Simulation summary

Task: estimate the r2SCAN with HSE06 band edges result for Mg on Ga's site in AuGaS2 (space group Cc) (in the growth that favours it most).
Answer: charge-state 0 formation energy (EF at the VB maximum) 1.06 eV and charge-state -1 formation energy (EF at the VB maximum) 1.13 eV

Q: What does r²SCAN give for the (311) YMgNi4 surface (space group F-43m, cubic) (half a layer of Ni termination above Y and, on the other side, half a layer of Ni termination above Mg)?
A: The average surface energy is 1.82 J m-2 and the average isotropic surface stress (positive = tensile) is 1.7 N/m.

Task: estimate the r2SCAN+rVV10 result for the (101) AgInTeS surface (space group I212121, orthorhombic) (Ag termination above S, from the bulk band edges).
Answer: conduction band minimum below the vacuum level 4.87 eV

Q: What does r2SCAN with HSE06 band edges give for interstitial Y in pyrochlore Y2Ge2O7 (space group Fd-3m) (remark: further charges may be stable)?
A: The ZPL position for hole capture by a center of charge +2 is 3.11 eV, the relaxation energy E_rel (hole capture, initial charge +2) is 0.53 eV, the emission maximum assuming radiative hole capture by a center of charge +2 is 2.58 eV and the emission FWHM at 300 K for hole capture in charge state +2 is 0.60 eV.